Compound; Symmetry; Case; Theory; Remark; Classical capture barrier from the configuration-coordinate curves (electron capture at charge +2) [eV]
monoclinic ZnGaInO4; P2/m; Al–vacancy defect pair (AlZn–VO), with its cations ordered, on the O site with 3 In + 1 Zn neighbours at a mean 2.12 Å, net spin 1 μB at charge +2 and 0 μB at charge +1, in a metastable form at charge +1; DD-r2SCAN; "one charge is never the lowest (negative U); the pair isn't bound at some charges; from an extrapolated curve; such barriers missed their lab check, and real ones can be far lower"; 0.01